Computed values

## Pb₃TiO₅ (space group P2₁/m)
r2SCAN meta-GGA results
mass density: 8.36 g/cc
energy relative to competing phases: 10 meV atom⁻¹
E_coh: 5.00 eV per atom

## GeSiS₃ (space group P2₁/c)
r2SCAN+rVV10 results
mass density: 2.83 g/cc
energy relative to competing phases: 26 meV atom⁻¹
E_coh: 4.15 eV per atom

## Ho₅BiTe₅ (space group C2/m)
r2SCAN+rVV10 results
mass density: 8.19 g/cc
energy relative to competing phases: 8 meV atom⁻¹
density of states at the Fermi level: 0.31 per eV per atom

## Zr₂O (space group P312)
r2SCAN meta-GGA results
mass density: 6.86 g/cc
energy relative to competing phases: 28 meV atom⁻¹
E_coh: 6.70 eV per atom
density of states at the Fermi level: 0.39 per eV per atom

## Ho₂CuGe₄O₁₂ (space group P1̄)
r2SCAN+rVV10 results
mass density: 5.91 g/cc
energy relative to competing phases: 66 meV atom⁻¹

## CsCl-type IrGa, no spin
r2SCAN meta-GGA results
mass density: 15.69 g/cc
E_coh: 5.41 eV per atom
density of states at the Fermi level: 0.256 per eV per atom

## La2Zn5In (space group Amm2)
r2SCAN meta-GGA results
mass density: 7.02 g/cc
energy relative to competing phases: 37 meV atom⁻¹
E_coh: 2.62 eV per atom
density of states at the Fermi level: 0.36 per eV per atom

## GaTeI (space group Pnnm)
r2SCAN+rVV10 results
mass density: 5.18 g/cc
energy relative to competing phases: -29 meV atom⁻¹
E_coh: 2.81 eV per atom
experiment: GaTeI (phase not stated): density 4.75 g/cm³